DFT results

Calculations on hexagonal AlAg (P-6m2, #187) with DFT (r2SCAN) yield a shear modulus of 42 GPa and a Young's modulus of 110 GPa. Calculations on Nb3N2 (R-3c) with DFT (r2SCAN) yield a shear modulus of 130 GPa and a Young's modulus of 339 GPa.